Formula & Symmetry & Method & Result & measured \\
\hline
V2TeO7 & P2_13, #198 & r2SCAN & density 3.39 g/cm³; energy above competing phases 47 meV/atom; cohesive energy 5.16 eV/atom & - \\
Mo3P4 & P6_3/mmc, #194 & r2SCAN & density 6.42 g/cm³; cohesive energy 4.97 eV/atom; states at Fermi level 0.214 per eV per atom & - \\
sodium indate & R-3m, #166 & r2SCAN+rVV10 & density 5.77 g/cm³; energy above competing phases -181 meV/atom; cohesive energy 4.30 eV/atom & - \\
Mn3CoSi4 & R3, #146 & r2SCAN & density 6.07 g/cm³; energy above competing phases 44 meV/atom; cohesive energy 4.47 eV/atom; states at Fermi level 0.37 per eV per atom & - \\
ZrGa2 & Imma, #74 & r2SCAN & density 7.33 g/cm³; energy above competing phases -19 meV/atom; cohesive energy 4.43 eV/atom; states at Fermi level 0.15 per eV per atom & - \\
Hf10Tl2Ga3C6 & P-6m2, #187 & r2SCAN & density 11.97 g/cm³; cohesive energy 6.63 eV/atom; states at Fermi level 0.235 per eV per atom & - \\
Sr7NiSn8O24 & P4mm, #99 & r2SCANh & density 6.32 g/cm³; energy above competing phases 58 meV/atom & - \\
Mg2BeGa4Al2Te12 & C2, #5 & r2SCAN & density 4.83 g/cm³; energy above competing phases 7 meV/atom; cohesive energy 3.10 eV/atom & - \\
Rb2OsO5 & Pnma, #62 & r2SCAN & density 5.01 g/cm³; energy above competing phases 10 meV/atom; cohesive energy 4.46 eV/atom & - \\
Y3RuSi3 & C2/m & r2SCAN & density 5.28 g/cm³; energy above competing phases -1 meV/atom; cohesive energy 5.58 eV/atom; states at Fermi level 0.50 per eV per atom & - \\
FeAs3 & C2/c, #15 & r2SCAN & density 6.57 g/cm³; energy above competing phases 47 meV/atom; cohesive energy 3.37 eV/atom & - \\
Y5Sn3 & P6_3/mcm, #193 & r2SCAN & density 5.80 g/cm³; energy above competing phases -84 meV/atom; cohesive energy 4.66 eV/atom; states at Fermi level 0.51 per eV per atom & - \\
Li2Mg5Ti3O5N3F2 & P4mm, #99 & r2SCAN+rVV10 & density 4.00 g/cm³; energy above competing phases 38 meV/atom; cohesive energy 5.60 eV/atom; states at Fermi level 0.12 per eV per atom & - \\
MnTiO4 & P2/c, #13 & r2SCAN+U & density 4.75 g/cm³; energy above competing phases 28 meV/atom & - \\
BaGe2 & P4332 & PBEsol & density 5.77 g/cm³; energy above competing phases 33 meV/atom & BaGe2 (orthorhombic BaSi2 type, Pnma): density 5.14 g/cm³ \\
NaLaCo2O5 & P212121 & r2SCAN+U & density 5.25 g/cm³; energy above competing phases 102 meV/atom & - \\
HgIn2GaSnP5 & P2_1, #4 & r2SCAN+rVV10 & density 5.32 g/cm³; energy above competing phases 37 meV/atom; cohesive energy 3.25 eV/atom & - \\
InSbS & P3m1, #156 & r2SCAN+rVV10 & density 5.02 g/cm³; cohesive energy 3.26 eV/atom & - \\
Ba11SrLu23AgO48 & Pm & r2SCAN & density 8.62 g/cm³; energy above competing phases 58 meV/atom; cohesive energy 6.55 eV/atom & - \\
CoGeAs & P2_1/c, #14 & r2SCAN & density 7.58 g/cm³; energy above competing phases 60 meV/atom; cohesive energy 3.94 eV/atom; states at Fermi level 0.31 per eV per atom & - \\
Hf2RuGe2 & Cmmm & r2SCAN & density 11.71 g/cm³; energy above competing phases 374 meV/atom; cohesive energy 5.75 eV/atom; states at Fermi level 0.36 per eV per atom & - \\
2H-SiC & P63mc & r2SCAN & density 3.22 g/cm³; energy above competing phases -295 meV/atom; cohesive energy 6.44 eV/atom & density 3.2 g/cm³ (2H wurtzite, single crystal, X-ray density, X-ray diffraction); SiC (phase not stated): cohesive energy 1227.7 kJ/mol \\
Sr3La5Mn4Ta4O24 & P1 & r2SCAN & density 7.17 g/cm³; energy above competing phases 28 meV/atom; cohesive energy 6.62 eV/atom & - \\
LiBiTe2 & R-3m, #166 & r2SCAN+rVV10 & density 6.68 g/cm³; cohesive energy 2.90 eV/atom & - \\